## aqueous [TiCl3(H2O)3], octahedral, doublet
B3LYP-D4/C-PCM with no outer waters results
length of the O–H bond to the most positive H atom: 0.972 Å
zero-point energy: 199.6 kJ mol⁻¹
coordination number of Ti: 6

## Ti_W in free-standing monolayer 2H-WSe2 under 2% biaxial tensile strain
HSE06 results
remark: a charge is only barely stable; such values missed their lab check
transition level ε(−/2−) measured from the VBM: 1.66 eV
transition level ε(−/2−) measured down from the CBM: 0.13 eV
Fermi-level position of the -1/-2 charge-state transition, with the vacuum level as zero: -3.90 eV

## hexagonal La2O3 (P-3m1), Hf on La's site next to Sr on La's site, in its lowest form at each charge
DD-r2SCAN results
remark: not checked against measurements
defect relaxation volume for q = 0: -1.4 Å³
rate of change of formation energy with (001) in-plane biaxial tensile strain at charge 0: 137 meV/%
lowest slope of formation energy vs. tensile strain among defect orientations, uniaxial stress along [100], charge 0: 19 meV/%
rate of change of the formation energy with uniaxial-stress tensile strain along [100], q = 0, highest value over orientations: 38 meV/%

## monoclinic ZrO2, tantalum dopant on a zirconium site next to an aluminum dopant on a zirconium site, charge 0, atom: Al with 6 O at 1.86 to 2.09 Å, part of the defect
r2SCAN ΔSCF results
remark: such values missed their lab check, which had only other elements
Al 2p core-level binding energy shift relative to substitutional Al on the Zr site in charge state -1: 0.14 eV
initial-state component of the Al 2p XPS chemical shift, referenced to aluminum substituting for zirconium in the -1 charge state: 0.13 eV
Al 2p XPS shift due to final-state effects (referenced to aluminum substituting for zirconium in the -1 charge state): 0.01 eV